Calculations on the reaction Zn-O + HCl → Zn-Cl + H-O of one molecule with one Zn-O bond in InGaZnO4 with an amorphous structure (for one 1.92 Å bond chosen for a low-energy transition state, attacked Zn bonded to 4 O, leaving O bonded to 2 Ga and 1 Zn at 122° and 123° to that bond) with PBE0-D3(BJ) on r2SCAN+rVV10 geometries (remark: the same calculation in r2SCAN+rVV10 missed its lab check on reaction energies; a learned potential made the glass; other bonds change too; the search is unsure in glasses with a metal; the molecule falls apart with no barrier; the attacked bond doesn't fully break; the energy may include a settling of the glass) yield a reaction energy ΔE referenced to the isolated molecule and the bare glass, negative if favorable of -0.52 eV. Calculations on the bond-breaking step that turns adsorbed CH3CCH2 into adsorbed CH2CCH2 plus hydrogen adatom on Hf/N-terminated HfN(100) with RPBE//rev-vdW-DF2 (remark: not checked against measurements) yield a reaction energy with each species adsorbed separately of -0.12 eV. With HSE06-D3(BJ)//r2SCAN+rVV10, we obtain for the reaction CH2CH(CH3)2* → H* + CH2C(CH3)2(g) (β-hydride elimination; the group's β H atom goes to the Ge atom that bore the alkyl) at the two atoms of one dimer (Ge-CH2CH(CH3)2 and Ge-H) on H-terminated Ge(001)-(2×1) except at the reaction site (A = 2.56 nm² per surface cell) (remark: not checked against measurements) a reaction energy with products at infinite separation of 1.53 eV, a ΔE_r to the adsorbed product state, prior to desorption of 1.19 eV and an E_des (product) of 0.34 eV. With r2SCAN on r2SCAN+rVV10 geometries, we obtain for the reaction Se-Se + HF → Se-F + H-Se of one molecule with one Se-Se bond in As2Se3 with an amorphous structure (lowest value found among bonds of this type) (remark: the same calculation in r2SCAN+rVV10 missed its lab check on reaction energies; a learned potential made the glass; the attacked bond doesn't fully break) a reaction energy ΔE referenced to the isolated molecule and the bare glass, negative if favorable of 1.19 eV. Calculations on the etch step (*Si)2(*SiH)SiF + HF(g) → (*Si)(*SiH)SiF2 + *SiH (HF breaking the Si-Si back bond; doped with P; P in place of a subsurface Si, two bonds from the site) on Si(100)-(2×1), with one H on each dimer atom (1.18 nm² cell) with r2SCAN+rVV10 (remark: not checked against measurements; a state is metallic, and so sensitive to the k-mesh; for very heavy doping, and the dopant's effect is uncertain by about 0.1 eV) yield a product energy relative to the separated reactants of -0.70 eV. With rev-vdW-DF2//r2SCAN+rVV10, we obtain for the etch step *InCl2 + HCl(g) → *InCl2-Cl + H (on 1 O) (HCl splitting its H-Cl bond; once the site has reacted with 2 HCl) on bare bixbyite In2O3(111) (1.78 nm² cell) (remark: not checked against measurements; other bonds change too; the product isn't quite the equation's; the reference surface relaxed to a lower form) a product energy relative to the separated reactants of -1.02 eV. Calculations on the reaction HCOOH* → CHOH* + O* on Ru(10-15) precovered with 2.4 Me-amd per nm² (1.69 nm² cell, Me-amd: N,N'-dimethylacetamidinate) with r2SCAN+rVV10//rev-vdW-DF2 (remark: not checked against measurements) yield a reaction energy with each species adsorbed separately of -1.01 eV. Calculations on the etch step *Ga + *OH + HBr(g) → *Ga-Br + H2O(g) (HBr turning OH into H2O) on GaN(0001), with OH on three in four of the top Ga atoms and H2O on the rest (1.05 nm² cell) with ωB97M-V//r2SCAN+rVV10 (remark: not checked against measurements; the polar slab has an unscreened field; the surface is metastable, as it has a lower form) yield a most favorable ΔE_r among the sites examined, with reactants and products both at infinite separation of -0.71 eV.